We ran PBEsol on layered hexagonal Al0.75Sc0.25N alloyed with Ca and Si (2.08% and 2.08% of the cation sublattice, respectively), flat layers imposed (fully relaxed, single Al34Sc12SiCaN48 SQS) (remark: not checked against measurements) and found that its lattice constant a is 3.414 Å and its lattice constant c is 4.245 Å.

When the complex formed by Ge at the Si position and a K interstitial in alpha-quartz silica (charge 0, spin 1/2, about C1 symmetry, nucleus: K with 8 O at 2.43 to 2.88 Å, part of the defect, 3.09 Å from the atom with the most spin) is calculated with HSE06 (remark: this charge is never the stable one), the quadrupole coupling eQVzz/h of ³⁹K is -4.78 MHz, the field-gradient asymmetry η is 0.70 and the net spin on the atom (in its Voronoi cell) is 0.001 electrons.

We ran r2SCAN+rVV10 on a short-circuited metal-insulator-metal stack (metal: W(110), insulator: wurtzite Al0.67Sc0.33N(0001)) (8 cation planes thick, ordered alloy with zigzag chains of the rarer cation, bcc W strained to fit the film, abrupt single-domain model, with 1/3 N removed for each outermost cation at its top interface, polarized toward the top interface, planes counted from the interface that the polarization points away from) (remark: not checked against measurements) and found that its mean cation Bader charge in cation plane 7 is 2.08 e and its mean cation Bader charge in cation plane 8 is 1.58 e.

When Ru at the In position in zinc-blende indium phosphide (total magnetic moment 1 μB for q = 0 and 2 μB for q = -1) is calculated with r²SCAN (remark: one charge would lose its carrier to a band), the mass-weighted displacement ΔQ between the charge states (0/-1) is 2.50 amu^½ Å and the largest displacement of an atom between the charge states (0/-1) is 0.11 Å.

We ran r2SCAN ΔSCF on r2SCAN+rVV10 geometries on an F atom (in F5W; bonded to W, and to Rh of the surface; one of 2 alike) of the adsorbed product of the step WF6 → WF5* + F* on bare (111)-oriented rhodium surface (coverage = 1.01/nm2) (remark: not checked against measurements; the product may have lower forms) and found that its core-level F 1s binding-energy shift (relative to F bonded to W in gaseous WF6, after adding the adsorbate-free surface's work function) is -4.22 eV, its initial-state part of the F 1s shift (relative to F bonded to W in gaseous WF6, after adding the adsorbate-free surface's work function) is -1.34 eV and its final-state (screening) part of the F 1s shift (relative to F bonded to W in gaseous WF6, after adding the adsorbate-free surface's work function) is -2.88 eV.

We ran PBEsol ΔSCF on r2SCAN geometries on the complex formed by a B-on-N antisite and Mg at the B position in hexagonal boron nitride (at the measured lattice, charge +1, atom: Mg with 5 N at 2.26 to 2.69 Å and 7 B at 2.30 to 2.68 Å, part of the defect) (remark: such values missed their lab check, which had only other elements; the frozen core may make Mg's shifts 10 to 20% too large; less sure, as charge may have moved towards the hole) and found that its core-level Mg 2p binding-energy shift (relative to Mg on B's site at charge -1) is 4.69 eV.

When the complex formed by Lu at the Hf position and Ti at the Hf position in baddeleyite-type hafnia (charge +2, spin 3/2, about C1 symmetry, nucleus: Ti with 7 O at 1.83 to 2.21 Å, part of the defect, 2.12 Å from the atom with the most spin) is calculated with HSE06, the net spin on the atom (in its Voronoi cell) is -0.057 electrons, the net s spin on the atom (in its PAW sphere) is -0.003 electrons, the net p spin on the atom (in its PAW sphere) is -0.005 electrons and the net d spin on the atom (in its PAW sphere) is -0.055 electrons.

When V_O–2H complex near the interface of a-HfO2 on a-InGa3Zn2O8 (1.4 Å from interface 1 on the amorphous InGa3Zn2O8 side) is calculated with HSE06 (remark: one site in one model; includes a wider rearrangement of the stack; a lower structure may be missing; the passivant doesn't stay bonded at the defect; not checked against measurements), the binding energy (positive if bound) relative to 2 free H atoms (charge +2 before and after) is 4.28 eV, the binding energy (positive if bound) relative to 2 free H atoms (Fermi level at the VBM of amorphous InGa3Zn2O8) is 11.05 eV, the binding energy (positive if bound) relative to 2 free H atoms (Fermi level at mid-gap of amorphous InGa3Zn2O8) is 8.19 eV and the binding energy (positive if bound) relative to 2 free H atoms (Fermi level at the CBM of amorphous InGa3Zn2O8) is 5.33 eV.

When a Zn atom (bonded to 4 O; 2.66 Å from the defect) at an O vacancy holding two H (charge 0; as two H on metals; the missing O was bonded to 1 In and 3 Zn; nearest metals Zn at 1.9 Å, Zn at 2.0 Å, In at 2.1 Å, Zn at 2.7 Å and Zn at 2.9 Å) in a-InZnO (In:Zn = 1:2) is calculated with r²SCAN (remark: not checked against measurements; a learned potential made the glass; with the core hole its sign may differ), the initial-state Zn 1s binding-energy shift (relative to its element's mean in the defect-free film) is 1.17 eV and the initial-state Zn 1s binding-energy shift (relative to the same atom without the defect) is 0.68 eV.

We ran HSE06 on r2SCAN geometries on an O atom (bonded to 1 Ga and 2 Zn; 3.19 Å from the defect) at an O vacancy (charge 0; the missing O was bonded to 2 In and 2 Zn; nearest metals In at 1.6 Å, Zn at 1.8 Å, In at 2.3 Å, Zn at 2.5 Å and Zn at 3.4 Å) in a-In–Ga–Zn–O with cation ratio In:Ga:Zn = 2:1:3 (remark: such values missed their lab check; a learned potential made the glass) and found that its quadrupole coupling C_Q of ¹⁷O is 5.87 MHz.

When an ordered monolayer of the amine C10H6F17N (R-NH2 → RNH2*, R = 1H,1H,2H,2H-perfluorodecyl) on bare (100) surface of MgO (molecular coverage 3.79 nm⁻², 2 per periodic cell) is calculated with optB88-vdW on rev-vdW-DF2 geometries (remark: not checked against measurements), the reaction energy per molecule (from the uncoated surface and the gas, negative if favourable) is -1.86 eV.

When Bi diffusion along the Σ11 (113)[1-10] symmetric tilt grain boundary in fcc Cu is calculated with RPBE (remark: the same calculation in r2SCAN missed its lab check), the activation energy including any defect formation (along [1-10]) is 1.09 eV, the activation energy including any defect formation (along [33-2]) is 1.25 eV, the activation energy in the easiest direction minus the bulk's is -0.17 eV and the activation energy in the easiest direction minus the bulk's, plus the segregation energy is -0.67 eV.